Calculated properties

one adsorbed Mo atom on an Zr(0001) substrate by transition-state theory on r2SCAN+rVV10 with PBEsol's prefactor (remark: this method missed its lab check on barriers; functionals disagree on its spin; the slab's magnetism may be an artefact; only a scale, as the barrier is under 3 kT) => single-path hopping rate in the most favorable direction at 400 °C 1.4e+11 s⁻¹